First-principles data

At the an optimally tuned hybrid (PBE-based) level, NbRhO₄ [Cmm2, #35] shows a tuned share of exact exchange at short range of 15.6 % and a spread of the Wannier function that it's tuned on of 1.14 Å².

According to r2SCANh, LiAs₅O₁₂ [P2₁/m, #11] has a volume of 10.8 Å³ per atom.

According to HSE06, TaNa₃O₄ [C2/c, #15] has a computed least direct gap of 6.26 eV.

According to r2SCAN, LuLi₂NaP₂ [P3̄m1, #164] has a shear modulus of 45 GPa and a Young's modulus of 101 GPa.